Computed values

PBEsol ΔSCF on r²SCAN+rVV10 geometries run on pristine surface of amorphous Al2O3, surface Al atom (bonded to 3 O; 0.5 Å below the surface's top heavy atom) (remark: one small patch, and a learned potential made the glass; its calibration, in a metal, may not carry over) finished: core-level Al 2p3/2 binding energy (from the vacuum level, calibrated to one measured line) = 79.82 eV